First-principles data

Ge(111), with one H on each top Ge atom, etch step (*Ge)SiH2(OH) + HF(g) → *GeH + SiH2F(OH)(g) (HF breaking the last Si-Ge back bond), 1.25 nm² cell / rev-vdW-DF2//r²SCAN+rVV10 (remark: r2SCAN+rVV10 missed its lab check on barriers) / activation energy Ea with respect to the adsorbed reactant state 1.45 eV / ETS (relative to separated reactants) 1.06 eV / activation energy of the reverse reaction starting from the adsorbed products 2.21 eV
a-SiO2 slab with a surface OH concentration of 4.1 per nm², reaction O-H* + O-BF2* → (O)2BF* + HF (later ligand exchange; following O-H* + BF3 → O-BF2* + HF; the grafted B is bonded to one O and one OH of the surface), in-plane supercell area of 1.45 nm² / HSE06-D3(BJ)//r²SCAN+rVV10 with a ωB97M-V cluster correction (remark: r2SCAN+rVV10 missed its lab check on barriers; one patch of a glass that a learned potential made) / energy barrier 1.09 eV / reverse barrier height measured from the adsorbed product state 0.63 eV
β-Si3N4(0001) functionalized with 6.0 NH2 and 6.0 NH per square nanometer, reaction Si-N-H* + BCl3 → Si-N-BCl2* + HCl (next cycle's ligand exchange; following N-H* + SiCl4 → N-SiCl3* + HCl and then N-SiCl3* + NH3 → N-SiCl2(NH2)* + HCl and then N-SiCl2(NH2)* + NH3 → N-SiCl(NH2)2* + HCl and then N-SiCl(NH2)2* + NH3 → N-Si(NH2)3* + HCl; the grafted Si is bonded to one NH of the surface), in-plane supercell area of 1.50 nm² / rev-vdW-DF2//r²SCAN+rVV10 (remark: r2SCAN+rVV10 missed its lab check on barriers) / reaction barrier with respect to the adsorbed initial state 0.97 eV / energy of the transition state with respect to the infinitely separated reactants -0.73 eV / reverse barrier height measured from the adsorbed product state 0.15 eV / overall energy barrier including desorption (largest rise from any state to a subsequent one) 1.11 eV
adsorbate-free β-Ga2O3(010), ligand transfer O* + BF3 → O-BF2* + F*, which hands F to a top Ga atom (originally bonded to 3 O), surface area of 1.37 nm² per cell / HSE06-D3(BJ)//r²SCAN+rVV10 (remark: not checked against measurements; the surface is metastable, as it has a lower form) / energy barrier from the adsorbed state 0.23 eV / ETS relative to the separated reactants -2.16 eV / Ea,rev 0.54 eV
Si(100)-2×1 with the dangling bond of every dimer atom saturated by one H, etch step (*Si)2(*SiH)Si• + CH3F(g) → (*Si)2(*SiH)SiF + CH3(g) (the dangling bond taking F from CH3F), simulation cell of 1.18 nm² / HSE06-D3(BJ)//r²SCAN+rVV10 (remark: this method missed its lab check on barriers; semilocal DFT tends to lower or remove radicals' barriers) / activation energy Ea with respect to the adsorbed reactant state 1.00 eV / ETS (relative to separated reactants) 0.79 eV / activation energy of the reverse reaction starting from the adsorbed products 1.74 eV / overall energy barrier (largest increase from any state to a subsequent one, including desorption) 1.00 eV
otherwise Cl-terminated Si(001)-(2×1), reaction F* + H* → HF(g) (recombinative desorption) at the two atoms of one dimer (Ge-F and Ge-H), in-plane supercell area of 2.36 nm² / rev-vdW-DF2//r²SCAN+rVV10 (remark: r2SCAN+rVV10 missed its lab check on barriers) / energy barrier 1.57 eV / reverse barrier height measured from the adsorbed product state 0.41 eV
a-WO3, reaction W-O + H2S → W-SH + H-O of one molecule with one W-O bond, for the bond with the lowest-lying transition state identified / PBE0-D3(BJ) on r²SCAN+rVV10 geometries (remark: barely checked against measurements; a learned potential made the glass; its cells are open ones, with large voids; probably about 0.2 eV too low, to judge by coupled cluster on molecules; the search is unsure in glasses with a metal; the attacked bond doesn't fully break; includes the molecule's move from another atom, where it may react more easily) / activation barrier ΔE‡ referenced to the molecule's most stable precursor state at the bond 0.59 eV
AlN(0001), with three F for every four top Al atoms, etch step *AlF + HF(g) → *AlF-F + H (on 1 N) (HF splitting its H-F bond), at a site with one Al that starts bonded to F at 1.67, N at 1.91, N at 1.93 and N at 1.93 Å, 1.00 nm² cell / rev-vdW-DF2//r²SCAN+rVV10 (remark: not checked against measurements; a higher saddle may lie on the way; the polar slab has an unscreened field; the saddle covers only a later part of the step) / activation energy Ea with respect to the adsorbed reactant state 1.15 eV / ETS (relative to separated reactants) -0.15 eV
unterminated a-Al2O3 slab, etch step *AlCl2 + HCl(g) → *AlCl2-Cl + H (on 1 O) (HCl splitting its H-Cl bond; once the site has reacted with 2 HCl), at a site with one Al that starts bonded to O at 1.84, O at 1.87, O at 1.90, Cl at 2.12 and Cl at 2.39 Å, 1.11 nm² cell / r²SCAN+rVV10 (remark: not checked against measurements; a barrierless path may exist; a higher saddle may lie on the way; a lower path may exist; one patch of a glass that a learned potential made) / activation energy Ea with respect to the adsorbed reactant state 0.66 eV / ETS (relative to separated reactants) -0.12 eV / activation energy of the reverse reaction 0.69 eV